Computed values

1. gas-phase reaction [Ba(NEtMe)2]2 → 2 Ba(NEtMe)2: ωB97M-V//PBE0-D3(BJ) (remark: not checked against measurements) ΔH_diss(298 K) 220.1 kJ/mol, Gibbs free energy change of the reaction at 298 K and 1 bar 156 kJ/mol, Gibbs free energy change of the reaction at 500 K and 1 bar 111 kJ/mol, Gibbs free energy change of the reaction at 700 K and 1 bar 67 kJ/mol
2. amorphous Ga-Zn oxide (Ga:Zn = 1:2), nearest metal to an H on metal at an O vacancy holding one H (charge +1): HSE06 ΔSCF on r2SCAN geometries (remark: not checked against measurements; a learned potential made the glass; without the cell's charged background, about 0.2 eV higher per unit of positive charge; some sites include a lasting rearrangement of the glass) avg. ΔBE(Ga 2p) (4 Ga sites, vs. mean Ga BE of the defect-free film) 0.08 eV, lowest Ga 2p chemical shift from the mean gallium binding energy in the defect-free film (4 sites where the atom is gallium) -0.04 eV, Ga 2p core-level shift (CLS) from the mean Ga 2p BE of the defect-free film, maximum across the 4 sites that are Ga 0.21 eV
3. gas-phase reaction Si(CH3)3(N(CH3)2) + SiH3NHSiH3 → Si(CH3)3(N(SiH3)2) + HN(CH3)2, second reactant: a molecular model of an imide bridge; surface modeled: silicon nitride: transition-state theory with Eckart tunneling on r2SCAN-D4//ωB97X-D3(BJ) (remark: not checked against measurements) common logarithm of the high-pressure limiting rate coefficient in cm³ molecule⁻¹ s⁻¹ at 100 °C -31.8, common logarithm of the high-pressure limiting rate coefficient in cm³ molecule⁻¹ s⁻¹ at 200 °C -28.6, common logarithm of the high-pressure limiting rate coefficient in cm³ molecule⁻¹ s⁻¹ at 300 °C -26.6, common logarithm of the high-pressure limiting rate coefficient in cm³ molecule⁻¹ s⁻¹ at 400 °C -25.1
4. cubic nickel monoaluminide [Pm-3m], substitutional Ti on the Ni sublattice at an anti-phase boundary on (110), with a shift of 1/2[1-11], after sliding sideways from the ideal structure: PBEsol on r2SCAN geometries (remark: not checked against measurements; this method finds another magnetic state) ΔE_seg (site adjacent to the fault plane, nearest position, negative = segregation favored) -0.573 eV
5. amorphous oxide with a metal composition of In:Ga:Zn = 2:1:2, O atom (of a hydroxyl; neighbours Zn at 1.94 Å (which has 4 O), In at 2.06 Å (5 O); H at 0.979 Å; 0.98 Å from the defect) at interstitial H (charge +1; as a hydroxyl; nearest metals Zn at 2.5 Å, Zn at 2.5 Å, Zn at 2.5 Å, In at 2.6 Å and In at 2.7 Å): r2SCAN with half a core hole (remark: such values missed their lab check; a learned potential made the glass; the structure isn't a minimum in HSE06) O K-edge XANES onset shift (same atom, with defect minus without) 1.36 eV, centre-of-gravity shift of the O K-edge absorption spectrum with respect to the same atom in the defect-free cell 1.49 eV
6. amorphous oxide with a metal composition of In:Ga:Zn = 1:3:2, O atom (bonded to 1 In, 1 Ga and 2 Zn; 3.05 Å from the defect) at an O vacancy (charge +2; the missing O was bonded to 1 In, 1 Ga and 1 Zn; nearest metals Zn at 2.4 Å, In at 2.5 Å, Ga at 2.8 Å, Zn at 3.1 Å and Zn at 3.3 Å): LAK on r2SCAN geometries (remark: such values missed their lab check; a learned potential made the glass) C_Q(¹⁷O) -1.86 MHz
7. orthorhombic hafnium oxide [Pca21], carbon substitutional on hafnium, with the pure elements as reservoirs: HSE06 (remark: a hybrid suits this metal reservoir poorly; not checked against measurements) energy of formation for net charge -2 with the electron chemical potential at the VBM 17.72 eV, energy of formation for net charge -3 with the electron chemical potential at the VBM 22.81 eV, energy of formation for net charge -4 with the electron chemical potential at the VBM 27.96 eV
8. the aqueous cleavage of the Al-O bond of Al(OH)2(H2O)-OAl(OH)2(H2O) (a cluster model of Al2O3) by H2PO4⁻, 3 further explicit waters, etchant at 1 mol/L, a path on which the metal first binds the new group: r2SCAN-D4/SMD//B3LYP-D4 (remark: this method missed its lab check; the change with temperature is unreliable; the metal has fewer neighbors than in many solids, so may react far more easily than its film; the metal may hold too few waters; ωB97M-V's barriers on metals are below measured ones; forms with a further bridge, which can be much lower, were left out) log10 of the Eyring rate constant per bond (s⁻¹) at 80 °C and 1 M etchant 7.1, log10 of the Eyring rate constant per bond (s⁻¹) at 160 °C and 1 M etchant 8.1
9. SiH3(NMe2) adsorbed on Mo(110), with half a layer of O in threefold hollows (2×1), coverage 0.89 per nm², intact: rev-vdW-DF2 (remark: at best metastable, as a reacted form is lower in r2SCAN+rVV10) shortest bond from adsorbate H to surface Mo 1.89 Å
10. isolated Y adatom on an unsupported 1T-SnS2 monolayer: r2SCAN+rVV10 (remark: depends on the cell's size; the carrier is lower when delocalised; such values missed their lab check) (0/-) level relative to the valence band maximum 2.67 eV, (0/-) level's depth below the conduction band minimum -0.71 eV, vacuum-referenced (0/-1) charge transition level -4.45 eV
11. diffusion of the Cu self-interstitial in bulk θ-CuAl2: RPBE+D4 (remark: the same calculation in r2SCAN missed its lab check) migration activation energy 0.68 eV
12. reaction CHCl2Br(g) + e⁻ → CCl2Br⁺(g) + H(g) + 2e⁻: PBE0-D3(BJ)//ωB97X-D3(BJ) thermodynamic energy threshold E_thr at 0 K 11.73 eV